Formula & Space group & Case & experimental value & Method & Remark & Result \\
\hline
B1 LaP & - & - & - & DFT-LDA & - & density of states N(E) averaged over approximately E$_{F}$ ± 0.2 eV 0.139 states/eV per atom \\
Ti3Pd2PtIn3 & P-62m & +3.6% uniaxial strain along [0001], other dimensions held & - & r2SCAN meta-GGA & - & density of states N(E) averaged over approximately E$_{F}$ ± 0.2 eV 0.447 states/eV per atom; spin polarisation near the Fermi level 22.69 %; largest local magnetic moment (spin contribution) 0.569 μB; stress along the uniaxial loading direction (positive for tension) 5.034 GPa \\
intermetallic Pt$_{2}$Al$_{3}$ & P6$_{3}$/mmc & at 6 GPa & - & DFT (PBEsol) & - & density of states N(E) averaged over approximately E$_{F}$ ± 0.2 eV 0.395 states/eV per atom \\
zirconium manganese phosphide ZrMn$_{2}$P$_{2}$ & I4/mmm & - & - & optPBE-vdW & - & density of states N(E) averaged over approximately E$_{F}$ ± 0.2 eV 0.793 states/eV per atom \\
Ta$_{2}$CSeTe & P3m1 & - & - & BEEF-vdW & - & density of states N(E) averaged over approximately E$_{F}$ ± 0.2 eV 0.206 states/eV per atom; modulus of rigidity (Hill average) 36.51 GPa; Young's modulus E in the Hill approximation 86.52 GPa; second-order elastic constant C$_{11}$ 213.6 GPa; second-order elastic constant C$_{12}$ 35.18 GPa; second-order elastic constant C$_{13}$ 7.30 GPa \\
intermetallic Al$_{2}$Au$_{2}$Sn & P3m1 & on the lattice of Ga2Au2Sn & - & LAK & - & density of states N(E) averaged over approximately E$_{F}$ ± 0.2 eV 0.409 states/eV per atom \\
TiTaFePt & F-43m & on the lattice of TiTaFeCo & - & DFT (PBEsol) & - & density of states N(E) averaged over approximately E$_{F}$ ± 0.2 eV 1.113 states/eV per atom; average electron speed at the Fermi level 3.528 10⁵ m/s; spin polarisation near the Fermi level 3.06 %; second-order elastic constant C$_{11}$ 312.3 GPa; second-order elastic constant C$_{12}$ 356.3 GPa; second-order elastic constant C$_{44}$ 81.42 GPa \\
hematite (Fe$_{2}$O$_{3}$) & - & at 5 GPa & Fe2O3 (α, R-3c) at ambient pressure: ordered moment 4.9 μB (for Fe, 4.2 K) & HLE17 & doubtful: the result may owe much to the strain of another method's geometry & density of states N(E) averaged over approximately E$_{F}$ ± 0.2 eV 0.462 states/eV per atom; spin polarisation near the Fermi level 0.31 %; largest local magnetic moment (spin contribution) 4.028 μB \\
TiNbGe$_{2}$Si$_{2}$ & C2 & -0.8% uniaxial strain along [010] & - & r2SCAN meta-GGA & - & density of states N(E) averaged over approximately E$_{F}$ ± 0.2 eV 0.269 states/eV per atom; energy difference ΔE with respect to the unstrained lattice 0.891 meV atom⁻¹; stress along the uniaxial loading direction (positive for tension) -2.174 GPa \\
Ti$_{6}$P$_{2}$O & C2/m & - & - & HSE06 hybrid DFT & - & density of states N(E) averaged over approximately E$_{F}$ ± 0.2 eV 0.401 states/eV per atom \\
rock-salt HgSe & Fm-3m & at 1.5 GPa & - & mBEEF & - & density of states N(E) averaged over approximately E$_{F}$ ± 0.2 eV 0.509 states/eV per atom; average electron speed at the Fermi level 6.501 10⁵ m/s \\
TiIrCu4 & F-43m & - & - & HISS & - & density of states N(E) averaged over approximately E$_{F}$ ± 0.2 eV 0.640 states/eV per atom \\
barium iron platinum oxide Ba$_{2}$FePtO$_{6}$ & Fm$\bar{3}$m & +0.8% biaxial strain in the (110) plane & - & PBEsol+SOC & - & density of states N(E) averaged over approximately E$_{F}$ ± 0.2 eV 0.505 states/eV per atom; largest local magnetic moment (spin contribution) 3.651 μB; maximum absolute local orbital moment 0.122 μB \\
intermetallic ZrTaGa$_{4}$ & P6/mmm & on the lattice of ZrScGa4 & - & rev-vdW-DF2 & - & density of states N(E) averaged over approximately E$_{F}$ ± 0.2 eV 0.800 states/eV per atom \\
titanium vanadium indium carbide TiVInC & P6$_{3}$mc & - & - & r²SCAN+rVV10 & - & density of states N(E) averaged over approximately E$_{F}$ ± 0.2 eV 0.607 states/eV per atom \\
intermetallic RuCu$_{4}$Al$_{5}$ & C2/m & - & - & HISS & - & density of states N(E) averaged over approximately E$_{F}$ ± 0.2 eV 0.259 states/eV per atom \\
intermetallic CeCuIn$_{2}$ & Cmcm & - & - & DFT (PBEsol) & doubtful: the average over energy may be far from the value at the Fermi level itself, and can even change the other way & density of states N(E) averaged over approximately E$_{F}$ ± 0.2 eV 2.951 states/eV per atom \\
vanadium molybdenum oxide V$_{2}$MoO$_{6}$ & P$\bar{3}$1m & - & - & WC & - & density of states N(E) averaged over approximately E$_{F}$ ± 0.2 eV 0.413 states/eV per atom; spin polarisation near the Fermi level 51.98 %; largest local magnetic moment (spin contribution) 1.298 μB \\
intermetallic MnFe$_{2}$PtNi$_{2}$ & Pmmm & - & - & DFT (PBEsol) & doubtful & density of states N(E) averaged over approximately E$_{F}$ ± 0.2 eV 0.997 states/eV per atom; spin polarisation near the Fermi level -14.80 % \\
rhodium arsenide RhAs & P6$_{3}$/mmc & - & - & LDA (VWN) & - & density of states N(E) averaged over approximately E$_{F}$ ± 0.2 eV 0.587 states/eV per atom; average electron speed at the Fermi level 5.891 10⁵ m/s \\
TiFe2In & P4/mmm & - & - & DFT-LDA & - & density of states N(E) averaged over approximately E$_{F}$ ± 0.2 eV 1.111 states/eV per atom; average electron speed at the Fermi level 2.084 10⁵ m/s; spin polarisation near the Fermi level -8.40 %; largest local magnetic moment (spin contribution) 1.681 μB \\
intermetallic Mg$_{5}$Zn & Amm2 & - & - & HSEsol & - & density of states N(E) averaged over approximately E$_{F}$ ± 0.2 eV 0.284 states/eV per atom \\
intermetallic ScHfPb & P4/nmm & - & - & DFT-LDA & - & density of states N(E) averaged over approximately E$_{F}$ ± 0.2 eV 0.655 states/eV per atom \\
nickel silver arsenide NiAgAs & F$\bar{4}$3m & - & - & r2SCAN meta-GGA & - & density of states N(E) averaged over approximately E$_{F}$ ± 0.2 eV 0.611 states/eV per atom; average electron speed at the Fermi level 6.144 10⁵ m/s; modulus of rigidity (Hill average) 7.04 GPa; Young's modulus E in the Hill approximation 20.73 GPa; second-order elastic constant C$_{11}$ 147.6 GPa; second-order elastic constant C$_{12}$ 105.6 GPa \\